Compound, Space group, Method, Result
ZrCo6Ga6, Immm, r²SCAN, average Bader volume of Zr 14.2 Å3; average Bader volume of Co 12.3 Å3; average Bader volume of Ga 14.3 Å3
C5H7N2O3PZn, P21/c, r2SCAN+rVV10, average Bader volume of Zn 10.8 Å3; average Bader volume of C 10.0 Å3; average Bader volume of P 3.7 Å3; average Bader volume of O 16.7 Å3; average Bader volume of N 14.7 Å3; average Bader volume of H 5.5 Å3